First-principles data

Compound, Symmetry, System, Functional, Calculated minimum direct band gap [eV]
In2NAs, Pmn21, "(100) surface, 7.8 Å film", HSE06, 1.480